{"compound": "Al/Sc-terminated L12 Al3Sc(210) with a flat, clean surface", "system": "primitive surface cell", "method": "DFT (r2SCAN)", "remark": "not checked against measurements", "fraction of electrons reflected into another band": 0.24}
{"compound": "Al/Zr-terminated L12 Zr3Al(100) with a flat, clean surface", "system": "primitive surface cell", "method": "DFT (r2SCAN)", "remark": "not checked against measurements", "fraction of electrons reflected into another band": 0.00}
{"compound": "I4/mmm Al4Ca(100) with a flat, clean surface", "system": "primitive surface cell", "method": "DFT (r2SCAN)", "remark": "not checked against measurements", "fraction of electrons reflected into another band": 0.04}
{"compound": "flat, uncovered (0001) face of Pt2Al3 in the P-3m1 structure, ending in a layer of Al atoms", "system": "cut with its top layer 0.97 Å above the next (Pt) layer, primitive surface cell", "method": "DFT (r2SCAN)", "remark": "not checked against measurements", "fraction of electrons reflected into another band": 0.20}
{"compound": "flat, adsorbate-free Si-terminated (111) surface of B20-CoSi", "system": "cut with its top layer 0.24 Å above the next (Co) layer, primitive surface cell", "method": "DFT (r2SCAN)", "remark": "not checked against measurements; leaves out conduction by topological surface states; a lower electronic state was found but not used", "fraction of electrons reflected into another band": 0.32}